{"formula": "Sr4SbAsI2", "sg": "P2/m", "xc": "r2SCAN+rVV10 shifted to the HSE06 gap", "calculated onset above band gap [eV]": 0.33, "onset of direct absorption at 10 per μm [eV]": 2.47, "direct absorption at 589 nm [per μm]": 1.9, "efficiency of an ideal solar cell 0.5 μm thick by direct absorption [%]": 21.8}
{"formula": "Ca3SbTe", "sg": "Cmce", "xc": "r2SCAN+rVV10 shifted to the HSE06 gap", "calculated onset above band gap [eV]": 0.35, "onset of direct absorption at 10 per μm [eV]": 1.19, "direct absorption at 589 nm [per μm]": 8.4, "efficiency of an ideal solar cell 0.5 μm thick by direct absorption [%]": 14.2}
{"formula": "TlMgGaO4", "sg": "R3m", "xc": "r2SCAN shifted to the HSE06 gap", "calculated onset above band gap [eV]": 0.50, "onset of direct absorption at 10 per μm [eV]": 3.65, "direct absorption at 589 nm [per μm]": 0.00, "efficiency of an ideal solar cell 0.5 μm thick by direct absorption [%]": 7.4}
{"formula": "UMoO5", "sg": "C2/c", "xc": "r2SCAN+U shifted to the HSE06 gap", "calculated onset above band gap [eV]": 0.07, "onset of direct absorption at 10 per μm [eV]": 0.85, "efficiency of an ideal solar cell 0.5 μm thick by direct absorption [%]": 21.3}
{"formula": "RbCrTe2", "sg": "P-3m1", "xc": "r2SCAN+rVV10 shifted to the HSE06 gap", "calculated onset above band gap [eV]": 0.71, "onset of direct absorption at 10 per μm [eV]": 1.72, "direct absorption at 589 nm [per μm]": 33, "efficiency of an ideal solar cell 0.5 μm thick by direct absorption [%]": 14.0}
{"formula": "C36H44", "sg": "P-1", "xc": "r2SCAN+rVV10 shifted to the HSE06 gap", "calculated onset above band gap [eV]": 0.06, "onset of direct absorption at 10 per μm [eV]": 3.09, "direct absorption at 589 nm [per μm]": 0.00, "efficiency of an ideal solar cell 0.5 μm thick by direct absorption [%]": 3.5}
{"formula": "Ag2In2TeS3", "sg": "C2", "xc": "r2SCAN+rVV10 shifted to the HSE06 gap", "calculated onset above band gap [eV]": 0.11, "onset of direct absorption at 10 per μm [eV]": 2.65, "direct absorption at 589 nm [per μm]": 6.2, "efficiency of an ideal solar cell 0.5 μm thick by direct absorption [%]": 30.3}
{"formula": "KAtO3", "sg": "R3m", "xc": "r2SCAN shifted to the HSE06 gap", "calculated onset above band gap [eV]": 0.02, "onset of direct absorption at 10 per μm [eV]": 2.87, "direct absorption at 589 nm [per μm]": 0.96, "efficiency of an ideal solar cell 0.5 μm thick by direct absorption [%]": 20.0}
{"formula": "Tl4Nd3BiS8", "sg": "R-3m", "xc": "r2SCAN+rVV10 shifted to the HSE06 gap", "remark": "4f levels left out", "calculated onset above band gap [eV]": 0.88, "onset of direct absorption at 10 per μm [eV]": 2.99, "direct absorption at 589 nm [per μm]": 0.00, "efficiency of an ideal solar cell 0.5 μm thick by direct absorption [%]": 7.0}
{"formula": "Ca2CeHfAs4", "sg": "P2/m", "xc": "r2SCAN shifted to the HSE06 gap", "calculated onset above band gap [eV]": 0.34, "onset of direct absorption at 10 per μm [eV]": 1.07, "direct absorption at 589 nm [per μm]": 46, "efficiency of an ideal solar cell 0.5 μm thick by direct absorption [%]": 7.2}
{"formula": "PbBi6S10", "sg": "R-3m", "xc": "r2SCAN+rVV10 shifted to the HSE06 gap", "calculated onset above band gap [eV]": 0.61, "onset of direct absorption at 10 per μm [eV]": 2.20, "direct absorption at 589 nm [per μm]": 5.1, "efficiency of an ideal solar cell 0.5 μm thick by direct absorption [%]": 20.1}
{"formula": "La4N2Te2S", "sg": "C2/m", "xc": "r2SCAN+rVV10 shifted to the HSE06 gap", "calculated onset above band gap [eV]": 0.40, "onset of direct absorption at 10 per μm [eV]": 2.99, "direct absorption at 589 nm [per μm]": 5.7, "efficiency of an ideal solar cell 0.5 μm thick by direct absorption [%]": 22.4}
{"formula": "AgBS2", "sg": "P21", "xc": "r2SCAN shifted to the HSE06 gap", "calculated onset above band gap [eV]": 0.10, "onset of direct absorption at 10 per μm [eV]": 3.24, "direct absorption at 589 nm [per μm]": 0.00, "efficiency of an ideal solar cell 0.5 μm thick by direct absorption [%]": 8.3}
{"formula": "RaSrP6", "sg": "Cm", "xc": "r2SCAN shifted to the HSE06 gap", "calculated onset above band gap [eV]": 0.58, "onset of direct absorption at 10 per μm [eV]": 2.22, "direct absorption at 589 nm [per μm]": 8.3, "efficiency of an ideal solar cell 0.5 μm thick by direct absorption [%]": 14.6}
{"formula": "MnGaBr2F", "sg": "P4/mmm", "xc": "r2SCAN+U shifted to the HSE06 gap", "calculated onset above band gap [eV]": 0.62, "onset of direct absorption at 10 per μm [eV]": 4.04, "direct absorption at 589 nm [per μm]": 0.00, "efficiency of an ideal solar cell 0.5 μm thick by direct absorption [%]": 2.4}
{"formula": "BaYbFe4O7", "sg": "P21", "xc": "r2SCAN+U shifted to the HSE06 gap", "calculated onset above band gap [eV]": 0.10, "onset of direct absorption at 10 per μm [eV]": 2.25, "direct absorption at 589 nm [per μm]": 0.00, "efficiency of an ideal solar cell 0.5 μm thick by direct absorption [%]": 10.7}